r2SCAN predicts that boron on the carbon site (B_C) in GaAgV4C2 [P-6m2] (1 in 8) has a DOS within ~0.4 eV of EF of 0.565 states/eV per atom. r2SCAN+rVV10 gives indium on the zinc site (In_Zn) in ZnAgSrSi2 [I-4m2] (1 in 5) a DOS within ~0.4 eV of EF of 0.204 states/eV per atom.